SnSSe, sheet | DFT-r2SCAN (remark: doubtful) | ionization energy 6.30 eV
hafnium(IV) selenide, atomically thin sheet, in-plane uniaxial ε = +2.4%, ⊥ shortest lattice translation, other dimensions kept constant | HSE06@PBE | ionization energy 5.86 eV
WMoTe4, sheet, +0.5% biaxial strain in its plane | optB86b-vdW | ionization energy 4.98 eV
NiV2O6, sheet, +1.5% biaxial strain in its plane | DFT-PBEsol | ionization energy 6.00 eV
molybdenum(IV) telluride, atomically thin sheet | DFT-PBE | ionization energy 4.84 eV
CoNbS<sub>4</sub>, atomically thin sheet | DFT-HSE06 | ionization energy 6.11 eV
S<sub>3</sub>Se<sub>3</sub>VW<sub>2</sub>, atomically thin sheet | DFT-r2SCAN (remark: doubtful) | ionization energy 5.70 eV
MoO3, sheet | DFT (LDA) | ionization energy 8.77 eV